TaSi2, (0001) film, about 9 Å thick, with Al for the outermost Si | GGA-PBEsol | mean nearest-neighbour distance: 2.595 angstrom | vertical distance between the top and bottom atoms: 6.930 angstrom | nearest-neighbor distance between a substituted site and the rest of the film: 2.693 angstrom
ordered Ta0.5Nb0.5N (space group P-6m2, hexagonal), neutral vacant niobium site, pure-element reservoirs, 36-atom supercell | GGA-PBEsol | ΔE_f: 3.83 eV
PbRuO3 (lead ruthenium oxide) (space group I4/mcm, tetragonal) | HSEsol | net magnetization: 0.40 Bohr magnetons per atom
ClCsITl(110) slab (space group P4mm, tetragonal), film thickness 7.0 Å | GGA-PBE | E_vac − E_VBM: 5.03 eV
AsGa3PSb(010) slab (space group Cm, monoclinic), film thickness 4.1 Å | PET-OMAD-S (machine-learned potential) | specific surface energy: 0.54 J/m²
WVS4 (space group P-6m2), Br substituting for S (next to 3 V), 6.25% Br | LDA | mean density of states in a window of roughly ±0.4 eV centred on E_F: 0.318 states/eV per atom | total magnetic moment per cell: 0.001 Bohr magnetons | maximum atom-resolved spin moment: 0.000 Bohr magnetons
BZO(100) slab (space group I4/mcm, tetragonal), film thickness 9.0 Å | GGA-PBE | E_vac − E_VBM: 5.82 eV
GeMoSi5W2 (space group P1, triclinic), indium-for-germanium substitution, 1-in-4 replacement | r2SCAN+SOC | mean density of states in a window of roughly ±0.4 eV centred on E_F: 0.152 states/eV per atom
ordered In0.5Ga0.5Se (space group P-3m1, trigonal), 2D slab, number of layers: 3 | HSE06@PBE (remark: doubtful) | E_vac − E_VBM: 5.88 eV
Cs2O6BrCl (space group Cm), (010) surface, 9.6 Å film | PBE+D4 | E_vac − E_VBM: 6.49 eV
4H-silicon carbide (space group P6_3mc, hexagonal), neutral carbon antisite on the silicon site (site 1 of 2), in the carbon-rich limit, using a cell of 32 atoms | PBE+D3(BJ) | ΔE_f: 3.27 eV
intermetallic Mn2Fe2Ni7Pt5 (space group I-42m, tetragonal) | GGA-PBE | mean density of states in a window of roughly ±0.4 eV centred on E_F: 0.793 states/eV per atom | spin polarisation near the Fermi level: -24.51 % | maximum atom-resolved spin moment: 3.591 Bohr magnetons | ΔE_mix vs. P4/mmm MnFeNi6 and P4/mmm MnFePt6: -42.60 meV/atom
IrTe2 (space group C2/m), (010) surface, 4.0 Å film | GGA-PBEsol | mean density of states in a window of roughly ±0.2 eV centred on E_F: 0.632 states/eV per atom
Cd2SSe2Zn (space group I-4m2, tetragonal) | r²SCAN | volume per atom: 25.6 Å³ per atom
zinc sulphide (space group Cm, monoclinic) | HSE06@PBE | calculated widest gap in the density of states around E_F: 3.430 eV | calculated HOMO-LUMO gap: 3.430 eV; vs measured: ZnS (phase not stated): band gap 3.54 eV (300 K, direct)
MnS (space group R-3m), Cd substituting for Mn, 1 in 14 | r2SCAN0 | calculated widest gap in the density of states around E_F: 3.911 eV | calculated HOMO-LUMO gap: 3.911 eV | total magnetic moment per cell: 5 Bohr magnetons | maximum atom-resolved spin moment: 4.459 Bohr magnetons